formula & system & functional & remark & result \\
\hline
amorphous SiO2 network & reaction Si-O + HF → Si-F + H-O of one molecule with one Si-O bond, at one 1.63 Å bond picked for a low transition state, with the attacked Si bonded to 4 O, and the leaving O to 2 Si at an angle of 125° to the bond & rev-vdW-DF2 on r2SCAN+rVV10 geometries & barely checked against measurements; a learned potential made the glass; probably about 0.2 eV too low, to judge by coupled cluster on molecules & barrier height ΔE‡ relative to the infinitely separated molecule and glass 0.49 eV; energy barrier relative to the most stable pre-reaction complex at the bond 0.84 eV \\
bare (001) face of TiSi2 in the C54 structure (Strukturbericht notation) & reaction MoCl5 → MoCl4* + Cl* at a full inhibitor layer of acetic acid (bound by AcOH → C2H3O2* + H*; 3.2 per nm²), 1.57 nm² cell & r2SCAN+rVV10 & not checked against measurements; an unconfirmed saddle; the slab has a lower form & TS energy relative to separated reactants -1.57 eV; activation barrier relative to the adsorbed state 0.24 eV; inhibitor-induced shift in transition-state energy (inhibited minus uninhibited surface, each at its best site) 5.68 eV \\